DFT results

hydroxylated (101) face of α-cristobalite SiO2 with 4.9 OH nm⁻² present as single silanols, band of the bend of OH bonded to Hf and Si (one mode per cell) at the reacting site after the step Hf-O-H* + ZnEt2 → Hf-O-ZnEt* + C2H6 (earlier: HfCl4 binds at O-H and loses Cl as HCl, then H2O replaces the grafted group's Cl with OH, releasing HCl (three times)), 1.6 nm² cell by rev-vdW-DF2 (remark: not checked against measurements; the product may have lower forms) → I_IR per cell (E ⊥ surface) 4.0 km/mol
clean β-Si3N4(0001) surface, band of the C-H stretch of CH3 bonded to two Si (the 2nd highest in wavenumber of 3 such; one mode per cell) at the reacting site after the step SiMe3(NMe2) → SiMe3* + NMe2*, 1.5 nm² cell by r²SCAN+rVV10 (remark: not checked against measurements; the product may have lower forms) → I_IR per cell (E ⊥ surface) 6.9 km/mol
Si(100)-(2×1), with one NH2 and one H on each dimer, and every NH2 on the same side of the row, band of the Hf-N stretch of N bonded to two C and Hf (mixed with the motion of the slab's own bonds; the lower in wavenumber of 2 such; one mode per cell) at the reacting site after the step N-H* + Hf(NEtMe)4 → N-Hf(NEtMe)3* + HNEtMe, 1.2 nm² cell by rev-vdW-DF2 (remark: not checked against measurements; the product may have lower forms; less sure, as it couples to atoms that were held) → I_IR per cell (E ⊥ surface) 0.1 km/mol